Simulation summary

According to PBEsol, the (11-20) surface of ScAlN2 [P3m1] (5.0 Å film) has an EA of 2.59 eV.